Q: What does r2SCAN with HSE06 band edges give for the S self-interstitial in 15R-ZnS (in the growth that favours it most)?
A: The formation energy (charge +1, Fermi level at VBM) is 1.63 eV, the formation energy (charge 0, Fermi level at VBM) is 2.30 eV and the formation energy (charge -2, Fermi level at VBM) is 8.39 eV.

Q: What does r2SCAN with HSE06 band edges give for Co on the Mg site in orthorhombic Mg3Nb2O8 (No. 64) (site 8e at 0.25 0.13 0.25)?
A: The full width at half maximum of the emission band at 300 K for hole capture at charge -1 is 0.50 eV.

Task: estimate the HSE06 result for the O self-interstitial in trigonal SrAs2O6 (No. 162).
Answer: (2+/+) defect level above the top of the valence band 0.94 eV, (2+/+) defect level below the bottom of the conduction band 4.65 eV, (+/0) defect level above the top of the valence band 1.82 eV, (+/0) defect level below the bottom of the conduction band 3.77 eV, (0/2-) defect level above the top of the valence band 4.50 eV and (0/2-) defect level below the bottom of the conduction band 1.09 eV

Task: estimate the r2SCAN result for the (001) tetragonal FeNiRh4Al2 surface (No. 123) (terminated by NiAl over 2 Rh and, on the other side, terminated by 2 Rh over FeAl).
Answer: mean E_surf 2.51 J m-2 and isotropic part of the mean tensile surface stress 2.5 N/m